First-principles data

Task: estimate the HSE12s result for pyrochlore Lu2V2O7 [Fd-3m] (spins ferromagnetic).
Answer: magnetic moment 0.2 μB/atom
Experiment gives Lu2V2O7 (pyrochlore, Fd-3m) a saturation moment per atom of 0.169 μB (4.2 K).

Task: estimate the DFT (PBEsol) result for YNi2Cd [P63/mmc].
Answer: density of states within about 0.2 eV of the Fermi level 0.565 states/eV per atom